Computed values

Crystal & Case & Method & Remark & Result \\
\hline
gas-phase ligand exchange MoH2Cp2 + Al(C2H5)3 → MoH(C2H5)Cp2 + AlH(C2H5)2 & - & PBE0-D3(BJ)//ωB97X-D3(BJ) & not checked against measurements & activation enthalpy at 298 K relative to the separated reactants on the singlet surface 134.4 kJ mol⁻¹ \\
reaction of BCl3 with HI to form BCl2I and HCl in the gas phase & - & PW6B95-D3(BJ)//ωB97X-D3(BJ) & the same calculation in ωB97M-V missed its lab check on activation energies & activation enthalpy at 298 K relative to the separated reactants on the singlet surface 98.9 kJ mol⁻¹ \\
the gas-phase ligand exchange Ru(CH3)Cp(CO)2 + Si2H6 → RuHCp(CO)2 + CH3SiH2SiH3 & - & r²SCAN-D4//ωB97X-D3(BJ) & not checked against measurements; part of the path wasn't followed, so the barrier may be higher & activation enthalpy at 298 K relative to the separated reactants on the singlet surface 169.0 kJ mol⁻¹ \\
the gas-phase reaction BH2(NiPr2) → BH3 + iPrN=CMe2 & - & r²SCAN-D4//PBE0-D3(BJ) & not checked against measurements; the saddle lies below the separated products & single-step barrier height in enthalpy at 298 K 172.4 kJ mol⁻¹ \\
homogeneous gas reaction SiF4 + CH3 → SiF3 + CH3F (abstraction route) & - & CCSD(T)//ωB97X-D3(BJ) & the same calculation in ωB97M-V missed its lab check on activation energies & enthalpy of the doublet transition state relative to the separated reactants at 298 K 302.4 kJ mol⁻¹ \\
the gas-phase reaction La(iBu)3 → LaH(iBu)2 + Me2C=CH2 & - & PBE0-D3(BJ) & not checked against measurements; the saddle lies below the separated products & single-step barrier height in enthalpy at 298 K 72.9 kJ mol⁻¹; ΔS‡ (298 K, 1 bar), one step 6 J/(mol K) \\
reaction of ZrCl4 with HI to form ZrCl3I and HCl in the gas phase & - & PW6B95-D3(BJ)//ωB97X-D3(BJ) & the same calculation in ωB97M-V missed its lab check on activation energies & activation enthalpy at 298 K relative to the separated reactants on the singlet surface 29.9 kJ mol⁻¹ \\
gas-phase reaction Al(CH3CH(CH2)CH3)2(N(CH3)2) → Al(CH3CH(CH2)CH3)(N(CH3)2)(CH3) + CH3CHCH2 & - & optB88-vdW//PBE0-D3(BJ) & the same calculation in ωB97M-V missed its lab check on main-group barriers & activation enthalpy of an individual reaction step at 298 K 154.9 kJ mol⁻¹ \\
gas-phase oxidative addition MoHCp(CO)2 + NH3 → MoH2(NH2)Cp(CO)2 & - & PBE0-D3(BJ)//ωB97X-D3(BJ) & the same calculation in ωB97M-V missed its lab check on activation energies & activation enthalpy at 298 K relative to the separated reactants on the singlet surface 18.7 kJ mol⁻¹ \\
gas-phase reaction Rh(iPr-amd)(CO)2 + NH3 → Rh(NH2)(CO)2 + HiPr-amd & iPr-amd: N,N'-diisopropylacetamidinato & ωB97M-V//PBE0-D3(BJ) & not checked against measurements; the saddle lies below the separated products; the barrier from the reactants' complex may be much higher & apparent enthalpy barrier of the single step at 298 K, relative to infinitely separated reactants 11.4 kJ mol⁻¹; Gibbs free energy of activation at 298 K and 1 bar (one step, relative to separated reactants) 62 kJ mol⁻¹; Gibbs free energy of activation at 500 K and 1 bar (one step, relative to separated reactants) 95 kJ mol⁻¹; Gibbs free energy of activation at 700 K and 1 bar (one step, relative to separated reactants) 128 kJ mol⁻¹ \\
gas-phase reaction SiMe2Cl2 + H2O → SiMe2Cl(OH) + HCl & - & r²SCAN-D4//PBE0-D3(BJ) & not checked against measurements; the barrier from the reactants' complex may be much higher & apparent enthalpy barrier of the single step at 298 K, relative to infinitely separated reactants 57.5 kJ mol⁻¹ \\
bimolecular oxidative-addition reaction between RhCl(CO)(g) and CH3CH2I(g) producing Rh(C2H5)ClI(CO)(g) & - & ωB97M-V//ωB97X-D3(BJ) & this method missed its lab check on activation energies; backside and radical paths weren't searched & activation enthalpy ΔH‡ at 298 K for the triplet pathway from isolated reactants 42.7 kJ mol⁻¹ \\